Simulation summary

Within PBEsol, a Zr_Ti center in r-TiAl2 (site fraction 1/8) is found to have a density of states N(E) averaged over approximately E_F ± 0.4 eV of 0.445 states/eV per atom.